When the dilute limit of Ti doping in β-ditantalum nitride is calculated with r2SCAN, the Ta-site substitutional solution enthalpy of Ti is -1.29 eV, the solution energy of Ti on the Ta site at saturation is -0.08 eV and the relaxation volume of Ti on the Ta site is -1.7 Å3.